When the band of the Si-O stretch of OH bonded to Si (mixed with the motion of the slab's own bonds; 3 modes per cell) at the reacting site after the step Hf-O-H* + ZnEt2 → Hf-O-ZnEt* + C2H6 (earlier: HfCl4 binds at O-H and loses Cl as HCl, then H2O replaces the grafted group's Cl with OH, releasing HCl (three times)) on (101)-oriented alpha-cristobalite SiO2 with 4.9 Q3 Si-OH surface sites per nm² (1.6 nm² cell) is calculated with r2SCAN+rVV10 (remark: not checked against measurements; the product may have lower forms), the infrared intensity per cell for polarization perpendicular to the surface is 140 km/mol.